Calculations on the bond-breaking step that turns adsorbed Si2H6 into adsorbed SiH3SiH2 plus hydrogen adatom on Si/Ti-terminated Ti5Si3(0001) with optB88-vdW//rev-vdW-DF2 (remark: not checked against measurements; the program warned about an electronic state) yield a reaction energy E_rxn, non-interacting separate adsorbates of -1.38 eV. Calculations on the band of the antisymmetric Ti-Cl stretch of Cl bonded to Ru and Ti (one mode per cell) at the reacting site before the step TiCl2* → TiCl* + Cl* (earlier: TiCl4 dissociates at its bond to Cl, then the fragment gives Cl to the face) on pristine Ru(0001) (computational cell 1.0 nm² in area) with DFT-PBEsol (remark: not checked against measurements) yield an integrated IR absorption intensity per cell, polarised along the surface normal of 0.0 km/mol. Calculations on gaseous MoCl(NCMe)2 (name: bis(acetonitrile)chloromolybdenum) with ωB97M-V without VV10//ωB97X-D3(BJ) (remark: not checked against measurements) yield an orientationally averaged static electronic polarizability of 17.1 Å^3. Calculations on the band of the O-H stretch of OH bonded to Si (2 modes per cell) at the reacting site before the step O-H* + MoO2Cl2 → O-MoO2Cl* + HCl on Si(100)-(2×1) surface made up of H–Si–Si–OH dimers with all OH groups on one side of the row (computational cell 1.2 nm² in area) with r2SCAN+rVV10 (remark: not checked against measurements) yield an integrated IR absorption intensity per cell, polarised along the surface normal of 41 km/mol.